Computed values

r2SCAN+rVV10 gives C2H4Cl2Pt [P-1, #2] an energy above the ground-state hull of 76 meV/atom, a cohesive energy Ec of 4.00 eV/atom, a mass density of 4.07 g/cm^3 and a SOC-corrected formation energy of -0.271 eV/atom.

r²SCAN predicts that Zn4Au3Mg2 [C2/m, #12] has a spectral width of the hyperbolic regime of 0.00 eV and an average interband contribution to Im(ε) in the 800–2500 nm range of 47.